optB88-vdW run on cubic AlRhIrMg (space group F-43m, No. 216) finished: DOS near EF (about ±0.2 eV) = 0.270 states/eV per atom, ⟨vF⟩ = 9.272 10⁵ m/s
GGA-PBEsol run on tetragonal SnNi6Cr (space group P4/mmm, No. 123), -1% uniaxial strain along [001] finished: DOS near EF (about ±0.2 eV) = 0.938 states/eV per atom, degree of spin polarisation around EF = 61.64 %, largest atomic spin magnetic moment = 1.677 μB, magnetocrystalline anisotropy per atom (positive favours an easy axis over an easy plane) = -0.002 meV/atom, Ku = -0.025 MJ/m³, orbital contribution to the magnetic moment of the most magnetic element = 0.007 μB